DFT results

Formula  System  Theory  Average distance between the defect B atom and 3 neighboring N atoms [Å]  Average distance between the defect Be atom and 3 neighboring N atoms [Å]
wurtzite AlN  nearest-neighbor Be<sub>Al</sub>–B<sub>Al</sub> pair, C1 geometry, q = 0  PBEsol at r2SCAN's lattice  1.625  1.705